Calculated properties

| Formula | Space group | Case | Method | Remark | Result |
|---|---|---|---|---|---|
| NbCo2Te3 | P21/m, monoclinic | - | DFT-HSE06 | - | theoretical band gap E_g 0.00 eV |
| La6ZrO12 | R-3, rhombohedral | Cu_i^{×}, 38 atoms per supercell, pure elements as reference | DFT-r2SCAN | - | formation energy -2.77 eV |
| MgLa2Ga2 | P4/mbm, tetragonal | Li_Ga, 1-in-12 replacement | DFT-PBEsol | - | density of states N(E) averaged over approximately E_F ± 0.4 eV 1.026 states/eV per atom |
| PtPd3Ag2 | P21/m, monoclinic | (001) surface, 8.4-Å-thick slab | DFT-r2SCAN | - | density of states N(E) averaged over approximately E_F ± 0.2 eV 1.040 states/eV per atom |
| Pb2CdS2Se | P1, triclinic | - | MACE-MPA-0 (machine-learned potential) | - | arithmetic mean of the Voigt and Reuss shear moduli 13.02 GPa; E_VRH 32.84 GPa; Poisson's ratio from the Hill-averaged bulk and shear moduli 0.261; v_L (polycrystal) 2.457 km/s; S-wave velocity of the polycrystalline material 1.397 km/s; Debye temperature Θ_D from the average sound velocity 152.6 K |
| Sr2H2BrI | P4mm, tetragonal | Br_i^{×}, 24 atoms per supercell, pure elements as reference | DFT-r2SCAN | - | formation energy 0.40 eV |
| ZrRhNiIn | F-43m | neutral Zr vacancy, 32-atom cell, from the pure elements | DFT (LDA) | doubtful: it includes the strain energy of another functional's geometry | formation energy 4.02 eV |
| Nb6CP2 | C2/m, monoclinic | - | DFT-PBEsol | - | density of states N(E) averaged over approximately E_F ± 0.2 eV 0.455 states/eV per atom; arithmetic mean of the Voigt and Reuss shear moduli 110.9 GPa; E_VRH 285.7 GPa; Poisson's ratio from the Hill-averaged bulk and shear moduli 0.288; v_L (polycrystal) 6.890 km/s; S-wave velocity of the polycrystalline material 3.758 km/s |
| Zn2GaNO2 | Cmc21, orthorhombic | - | DFT-r2SCAN | - | ΔH_f -1.29 eV per atom |
| HfRhAl | Pnma | - | vdW-DF3-opt1 | - | density of states N(E) averaged over approximately E_F ± 0.4 eV 0.502 states/eV per atom |
| Ti3Ni3GeSi2 | P-62m, hexagonal | (10-10) surface, 15.8-Å-thick slab | HSEsol | - | electron work function 3.58 eV |
| CaY3Zr2N6 | C2/m, monoclinic | (100) surface, 7.1-Å-thick slab | DFT-PBEsol | - | electron work function 2.53 eV |